crystal	symmetry	functional	Cu 3d partial density of states at the Fermi level per eV per Cu atom	As 4s partial density of states at the Fermi level per eV per As atom	As 4p partial density of states at the Fermi level per eV per As atom	Se 4p partial density of states at the Fermi level per eV per Se atom
CuAs2Se	P3m1	r2SCAN+rVV10	0.37	0.039	0.16	0.69